RPBE//r2SCAN+rVV10 predicts that the reaction Ni* + BF3(g) → [1 B in Ni's place, with 1 F adsorbed]* + NiF2(g) at a top Ni atom (originally bonded to 5 O) on adsorbate-free NiO(100) (1.38 nm² supercell) (remark: not checked against measurements) has a reaction energy ΔE of the surface conversion of 2.01 eV.